Calculated properties

With PBEsol, we obtain for BaSrHf2O6 (barium strontium hafnium oxide) in #123 (biaxial ε∥ = +1.6%, (110) plane) an electron band mass of 0.46 mₑ.
With revPBE, we obtain for SnSiC2 in #186 an electron band mass of 0.31 mₑ.
Calculations on Ga3AlO6 (gallium aluminum oxide) in #146 (biaxial ε∥ = -3%, (0001) plane) with PBE yield an electron band mass of 0.28 mₑ.
Calculations on Cu2GaAlO4 (copper gallium aluminum oxide) in #10 with PBEsol yield an electron band mass of 0.54 mₑ.
With PW91, we obtain for pyrargyrite (silver thioantimonite) an electron band mass of 0.44 mₑ.
With LDA, we obtain for InScO3 (indium scandium oxide) in #155 an electron band mass of 0.34 mₑ.
Calculations on In2Ga3AlN6 in Cm with BLYP yield an electron band mass of 0.13 mₑ.
With PBEsol, we obtain for Li3PS2Se2 in #42 (under uniaxial strain of -4.5% in the [001] direction, other dimensions fixed) an electron band mass of 0.57 mₑ.
With mBJ, we obtain for LaPbAlTiO6 in #131 (-3% biaxial strain parallel to (001), zero out-of-plane strain) (remark: doubtful: the result may have an error that comes from the set-up or the analysis) an electron band mass of 1.88 mₑ.
Calculations on Hf3ZrSe8 (hafnium zirconium selenide) in #12 (biaxial ε∥ = -1%, (100) plane) with r²SCAN+rVV10 (remark: doubtful) yield an electron band mass of 0.44 mₑ.
Calculations on NaCuS (sodium copper sulfide) in #129 with WC yield an electron band mass of 0.11 mₑ.
Calculations on GeSnO2 in #99 with LDA+U yield an electron band mass of 0.26 mₑ.
With r2SCAN, we obtain for a nanosheet of CrOF an electron band mass of 0.99 mₑ.
With GLLB-SC, we obtain for a nanosheet of PbCdBr4 (lead cadmium bromide) (-0.5% equibiaxial in-plane strain) an electron band mass of 0.63 mₑ.
With r²SCAN+rVV10, we obtain for SrSnO2 (strontium tin oxide) in #99 an electron band mass of 0.58 mₑ.
Calculations on YLaAl2O6 (yttrium lanthanum aluminum oxide) in #14 (lattice parameters set to YLuAl2O6 values) with PBEsol yield an electron band mass of 0.49 mₑ.